Computed values

HSE06+D3(BJ) predicts that interstitial hydrogen close to the interface of a-HfO2 on 1L WS2 (4.3 Å into the amorphous HfO2 from interface 1, bonded to 1 Hf + 1 O at charge +1, bonded to 2 Hf at charge -1) (remark: one site in one model; one charge is only metastable; this method missed its lab check) has a transition level above valence band of monolayer WS2 (+1/0) of 4.37 eV, a transition level below conduction band of monolayer WS2 (+1/0) of -2.30 eV, a transition level above valence band of amorphous HfO2 (+1/0) of 5.66 eV and a transition level below conduction band of amorphous HfO2 (+1/0) of -0.10 eV.